Q: What does PBEsol give for Na3Au2I in P4/mmm?
A: The bulk elastic modulus is 24 GPa.

Q: What does PET-OMAD-S (machine-learned potential) give for TiV2TaC4 in Pmm2?
A: The bulk elastic modulus is 281 GPa.

Task: estimate the LDA result for KCd4Sb3 in P4/mmm.
Answer: bulk elastic modulus 34 GPa

Task: estimate the SevenNet-0 (machine-learned potential) result for potassium palladium oxide (K<sub>2</sub>PdO<sub>3</sub>) in C2/m, monoclinic.
Answer: bulk elastic modulus 74 GPa